- water attack on cluster-modeled SiGe (GeF<sub>3</sub>-SiH<sub>3</sub>) with Ge-Si bond rupture in aqueous solution, associative reaction in pure water with 3 more waters included explicitly: B3LYP-D4/C-PCM (remark: this method missed its lab check; ωB97M-V's barriers for Ge and SiGe are far above those from measured etch rates) G(top) − G(bottom) at 25 °C for the two points that set the ωB97M-V barrier 196.3 kJ/mol
- surface reaction CH<sub>3</sub>CC* + O* ⟶ CH<sub>2</sub>CC* + OH* on the Mo(321) slab: r2SCAN+rVV10//rev-vdW-DF2 (remark: the same calculation in rev-vdW-DF2 missed its lab check) activation barrier from reactants adsorbed at infinite separation 1.55 eV
- Al2O3 on GaN(0001), O atom (bonded to 2 Al at 1.82 to 1.90 Å and 1 Ga at 1.90 Å; 1.0 Å into the amorphous Al2O3 from the interface at the Ga face (0001) of GaN) in a stack: HSE06 (remark: one small model of the interface; the glass has partly ordered) oxygen partial atomic charge (IAO scheme, ground state) -0.82 e
- BHCl/Ru(0001): rev-vdW-DF2 nearest-neighbour B_ads–Ru_surf distance 2.09 angstrom, nearest-neighbour H_ads–Ru_surf distance 1.76 angstrom, nearest-neighbour Cl_ads–Ru_surf distance 2.60 angstrom, d_B–H of the adsorbed species 1.37 angstrom, d_B–Cl of the adsorbed species 1.83 angstrom
- intermetallic RuAl (space group Pm-3m, No. 221), ledge along [1-11] on the (110)-oriented surface, no reconstruction, monolayer-high: LDA on rescaled PBEsol geometries (remark: not checked against measurements; not resolved from the numerical error) step-step interaction coefficient A (energy per unit length A/w², terrace width w) -12 meV Å
- InGaZnO<sub>4</sub> (amorphous, low density, 5.24 g/cm³), O atom (bonded to 2 Ga and 1 Zn; 2.74 Å from the defect) at interstitial H (charge -1; as H on metal; nearest metals In at 1.7 Å, Ga at 2.7 Å, Zn at 3.0 Å, Zn at 3.3 Å and Ga at 3.5 Å): r2SCAN (remark: not checked against measurements; a learned potential made the glass; usually not the lowest form at this charge; without the cell's charged background, about 0.2 eV higher per unit of positive charge; with the core hole its sign may differ) initial-state O 1s core-level binding energy shift relative to the O average in the defect-free film -0.31 eV, initial-state chemical shift of the O 1s XPS binding energy from the same atom's defect-free value -0.10 eV
- YAG (Y3Al5O12) (space group Ia-3d), Si on Al's site, on the 24d site with 4 O neighbours at a mean 1.77 Å: HSE06 (remark: a further charge may be stable; this method missed its lab check) maximum stable charge state 1 e, q<sub>min</sub> (lowest stable charge state) 0.00 e
- a-SiO<sub>2</sub> with an OH site density of 4.1 sites/nm², HCOOH adsorbed, 1.45 nm² supercell: r2SCAN+rVV10 (remark: not checked against measurements; one patch of a glass that a learned potential made; the slab has a lower form) molecular E<sub>ads</sub>, negative for exothermic adsorption -0.91 eV
- clean Si(001)-2×1 at an in-plane strain of +3.0%, reaction As (second layer) + Si (top layer) → As (top layer) + Si (second layer) (direct exchange between the top two layers; the two bonded atoms swap places directly, with no adatom or vacancy to help), 2.51 nm² surface cell: rev-vdW-DF2//r2SCAN+rVV10 (remark: not checked against measurements; a bare dimer is flat rather than buckled in some state; a structure isn't fully relaxed; its electronic state is in doubt; on this stretched face a flat dimer may be lower) reaction energy ΔE -0.51 eV
- In-Ga-Zn oxide (amorphous, 1:3:2 metal atomic ratio), Zn atom (bonded to 4 O; 3.34 Å from the defect) at interstitial H (charge +1; as a hydroxyl; nearest metals Zn at 2.4 Å, In at 2.5 Å, In at 2.8 Å, Ga at 2.9 Å and Zn at 2.9 Å): r2SCAN (remark: such values missed their lab check; a learned potential made the glass) electric quadrupole interaction constant C_Q(⁶⁷Zn) 16.7 MHz, quadrupole asymmetry parameter η 0.76
- intermediate in the aqueous cleavage of the Si-O bond of Si((CH2)3NH2)(OH)2-OSiH3 (a cluster model of a low-k film or a silane's monolayer) by HF, 3 further explicit waters, etchant at 1 mol/L, associative path; at this point: adduct: B3LYP-D4/C-PCM length of the Si–O bond to the leaving group 1.806 angstrom, new-bond length d(Si–F) 1.764 angstrom, ∠(new ligand–central atom–leaving group) 174 deg
- SbO(OH)<sub>2</sub>⁺(g) dissociating from its rearranged geometry to Sb(OH)<sub>2</sub>⁺(g) and O(g): ωB97M-V//ωB97X-D3(BJ) (remark: not checked against measurements) ΔE of dissociation at 0 K 1.46 eV
- single O atom inserted into amorphous Al<sub>60</sub>Ti<sub>40</sub>, in one cell, at the highest saddle of the easiest endless path, with nearby atoms Al 1.89, Ti 2.00, Ti 2.00, Al 2.04 Å away, without zero-point energy: RPBE on rescaled r2SCAN geometries (remark: not checked against measurements; for H in metallic glasses such barriers are mostly above the measured ones; a learned potential made the glass) activation energy Q<sub>p</sub> for permeation from gaseous triplet O<sub>2</sub> on a per-atom basis -2.40 eV, diffusion barrier 1.69 eV
- uncovered (0001) face of cobalt, C atom (bonded to H and 2 C, and to Co of the surface; one of 2 alike) of intact adsorbed pyrrole, adsorbed at a surface density of 1.19 × 10¹⁴ per cm²: r2SCAN on r2SCAN+rVV10 geometries net Bader charge of the carbon atom in the ground state -0.11 e, Bader charge of C with the core hole (hole charge included) -1.20 e, increase in the adsorbate's Bader electron population with the core hole (an overestimate of the charge transfer) 0.83
- amorphous In-Ga-Zn oxide (In:Ga:Zn = 1:3:6), O vacancy (charge +1; the missing O was bonded to 1 In, 1 Ga and 2 Zn; nearest metals Zn at 1.8 Å, Zn at 1.9 Å, Ga at 2.3 Å, In at 2.5 Å and Zn at 2.8 Å): r2SCAN (remark: not checked against measurements; a learned potential made the glass; this form is never the stable one in HSE06) standard deviation σ of the entire In, Ga and H hyperfine pattern in ESR 4.2 mT, root-mean-square width of the entire electron spin resonance spectrum arising from indium, gallium and hydrogen hyperfine interactions (neglecting the nucleus that broadens it most) 3.1 mT, fractional spin participation ratio in a supercell of approximately 150 atoms 0.064
- vacuum-separated ZrO<sub>2</sub> (100) slab containing 6 cation layers and constructed from the monoclinic structure (space group P21/c), ε<sub>∥</sub> = -1.5% (biaxial), no surface passivation: HSE06 on r2SCAN+rVV10 geometries (remark: not checked against measurements) specific surface energy (mean of both faces, relative to the equally strained crystal) 1.67 J/m^2, energy with respect to strain-free monoclinic bulk (P21/c) 484.4 meV per cation, energy of the bulk counterpart under the same strain above the strain-free bulk P21/c phase 17.8 meV per cation, unsigned vacuum potential jump ΔV<sub>vac</sub> between opposite faces 0.00 eV
- gas-phase reaction WBr5 → WBr4 + Br: r2SCAN-D4//PBE0-D3(BJ) (remark: not checked against measurements; spin-orbit coupling is treated only roughly) reaction enthalpy at 298 K 207.2 kJ/mol
- NaCl-type AlN with beryllium substituting for 4.17% of the cations and oxygen for 4.17% of the anions, no applied stress, one SQS realization with cell contents Al<sub>46</sub>Be<sub>2</sub>N<sub>46</sub>O<sub>2</sub>: HSE06 on r2SCAN+rVV10 geometries (remark: this method missed its lab check) theoretical E<sub>g</sub> (counting any defect levels) 6.12 eV
- tetragonal BaTiO<sub>3</sub> (space group P4mm, No. 99), Zn at the Ti position (Zn<sub>Ti</sub>), under the most favourable growth conditions for the dopant, Δμ_Zn = -2.18 eV and Δμ_Ti = -8.88 eV relative to the elemental phases: r2SCAN with HSE06 band edges (remark: the perfect host is probably unstable at 0 K; not checked against measurements) defect formation energy at the valence band maximum (q = 0) 2.88 eV, defect formation energy at the valence band maximum (q = -2) 3.28 eV, energy of defect formation with the Fermi level at the gap centre -0.02 eV
- clean Ge(001)-2×1, strained by +1.5% in its plane, reaction BH3(g) → BH2* + H* (dissociative adsorption) at the two atoms of one dimer (bare Ge and bare Ge), 2.64 nm² cell: transition-state theory on RPBE//r2SCAN+rVV10 (remark: r2SCAN+rVV10 missed its lab check on barriers) log10 of the surface reaction rate constant in s⁻¹, starting from the adsorbed state, at 300 °C 11.6, log10 of the surface reaction rate constant in s⁻¹, starting from the adsorbed state, at 400 °C 11.8, log10 of the surface reaction rate constant in s⁻¹, starting from the adsorbed state, at 500 °C 12.0
- Li–Ir pair (neutral atoms, isolated), lowest state found, E(AB) − E(A) − E(B): scalar-relativistic r2SCAN (remark: not checked against measurements) energy relative to the separated atoms at R = 0.125 Å 9564.6 eV, energy relative to the separated atoms at R = 0.15 Å 6796.8 eV, energy relative to the separated atoms at R = 0.2 Å 3748.7 eV, energy relative to the separated atoms at R = 0.25 Å 2282.8 eV, energy relative to the separated atoms at R = 0.3 Å 1494.9 eV, energy relative to the separated atoms at R = 0.35 Å 1022.1 eV
- AlN (aluminum nitride) (space group P6<sub>3</sub>mc, No. 186), wurtzite-type, sheared along [2-1-10] on (0001) with the remaining stresses relaxed to zero: r2SCAN effective elastic constant of the slowest sound wave at shear strain γ = 24.5% 12.4 GPa
- Ga<sub>2</sub>O<sub>3</sub> in the amorphous state, O atom (neighbours Ga at 1.84 Å (which has 4 O), Ga at 1.92 Å (5 O), Ga at 1.93 Å (3 O); 2.7 Å from the defect) at an O vacancy (charge +1; the missing O was bonded to 3 Ga; nearest metals Ga at 1.9 Å, Ga at 2.3 Å, Ga at 2.5 Å, Ga at 2.7 Å and Ga at 2.9 Å): r2SCAN (remark: a learned potential made the glass; the structure isn't a minimum in HSE06; this form is never the stable one in HSE06) spin-up minus spin-down s-electron count in the atomic PAW sphere 0.014 electrons, n<sub>p</sub>↑ − n<sub>p</sub>↓ within the atomic PAW sphere 0.050 electrons
- N on O's site in amorphous In-Ga-Zn oxide (In:Ga:Zn = 2:2:1), at an O site originally bonded to Ga at 1.84 Å, Zn at 2.02 Å, In at 2.09 Å: DD-PBE0 (remark: a learned potential made the glass; not checked against measurements, and a related check on crystals missed; one site in one model) (+/-) transition level below the conduction band 1.04 eV, (+/-) transition level above the valence band 2.40 eV
- cubic AlSb, C at the Al position (C<sub>Al</sub>): HSE06 (remark: this method missed its lab check) maximum stable charge state 1 e, q<sub>min</sub> (lowest stable charge state) -1 e
- short-circuited W(110)/Pca2_1-Hf<sub>0.5</sub>Zr<sub>0.5</sub>O<sub>2</sub>(001)/W(110) heterostructure, abrupt-interface single-domain slab with 8 cation planes, ordered cation arrangement, film lattice imposed in plane on bcc W, zero of polarization at cubic fluorite, 1/2 F inserted at the top interface per topmost cation, P toward the top electrode: LDA on r2SCAN+rVV10 geometries (remark: the same calculation in HSE06 missed its lab check) electron barrier height for polarization directed away from the interface 1.40 eV, n-type Schottky barrier with polarisation pointing towards the interface 1.61 eV, hole Schottky barrier height with polarization pointing away from the interface 2.62 eV, hole barrier height for polarization directed toward the interface 2.41 eV
- single interstitial Co atom in a-InGaZnO<sub>4</sub>, averaged over cells with only the lowest-energy site of each counted: PBEsol on r2SCAN geometries (remark: not checked against measurements; a learned potential made the glass; an electronic state is unsure) (3+/2+) triple donor level above the valence band 0.72 eV
- H:Si<sub>0.5</sub>Ge<sub>0.5</sub>(100)-2×1 with both atoms of every dimer singly H-terminated, band of the rock of CH3 bonded to Si (the highest in wavenumber of 3 such; 3 modes per cell) at the reacting site after the step Si-H* + SiMe3(NMe2) → Si-SiMe3* + HNMe2, cell area 1.2 nm²: rev-vdW-DF2 (remark: not checked against measurements; one random arrangement of the alloy; the product may have lower forms) IR intensity per cell from the dynamic dipole normal to the surface 67 km/mol
- BN (space group F-43m), C on B's site, charge 0, spin 1/2, about C3v symmetry, nucleus: C with 3 N at 1.46 Å, part of the defect and with the most spin: r2SCAN on HSE06 geometries (remark: this charge is never the stable one) N↑ − N↓ in the atom's Voronoi cell 0.552 electrons
- amorphous In-Zn mixed oxide with a molar In-to-Zn ratio of 1:1, In atom (bonded to 5 O and 1 H; to 6 O without the defect; 2.33 Å from the defect) at an O vacancy holding two H (charge +2; as one H on metal and a hydroxyl; the missing O was bonded to 4 In; nearest metals In at 1.9 Å, In at 2.2 Å, In at 2.3 Å, In at 2.3 Å and Zn at 3.5 Å): HSE06 on r2SCAN geometries (remark: such values missed their lab check, which had only other elements; a learned potential made the glass; the sign means little, as η is near 1) ¹¹⁵In quadrupolar coupling constant C_Q 142 MHz
- GaAs (gallium arsenide) (space group F-43m, No. 216), under [211] uniaxial tensile stress: r2SCAN (remark: this method missed its lab check) ideal strength in tension (first peak of the true stress vs. strain curve) 13.4 GPa, ideal strength normalized by Young's modulus 0.111
- alpha-Al<sub>2</sub>O<sub>3</sub> (space group R-3c, No. 167), F–vacancy complex (F<sub>O</sub>–V<sub>O</sub>), charge -1, atom: O with 3 Al at 1.79 to 1.85 Å, 2.6 Å from the defect: r2SCAN (remark: leaves out electrons in basins with no nucleus) net Bader charge on O in the ground state -1.65 e, Bader charge difference Δq of O (defective minus pristine crystal) 0.02 e